Calculated properties

1. RbMnAlF6 in Imma: DFT-r2SCAN total magnetic moment per atom 0.00 μB per atom
2. Fe2Co3Ni3 in P4mm, -1.5% biaxial strain in the (001) plane: DFT-PBEsol density of states N(E) averaged over approximately EF ± 0.2 eV 0.853 states/eV per atom, spin polarization near the Fermi level -51.22 %, largest on-site spin moment 2.670 μ_B, elastic strain energy 4.671 meV/atom, avg. in-plane stress (+ = tension) -4.234 GPa
3. cubic InMn2O4 in Fd-3m, No. 227: PBE+U lattice parameter along the a axis 8.918 angstrom
4. Cd3SeTe2 in I-4m2, -3.6% uniaxial strain along [100], other dimensions held: DFT-PBE hole effective mass mh* harmonically averaged over directions 0.121 m_e, elastic strain energy 8.850 meV/atom, stress along the uniaxial loading direction (positive for tension) -2.342 GPa